DFT results

dinickel silicide (Pnma, no. 62), Co2Si-type structure, axes b < a < c, in shear on (010) along [001], other stresses relaxed by DFT (r2SCAN) -> ε⊥ (normal to the slip plane) at shear strain γ = 21% 4.4 %, ε⊥ (normal to the slip plane) at shear strain γ = 24.5% 5.6 %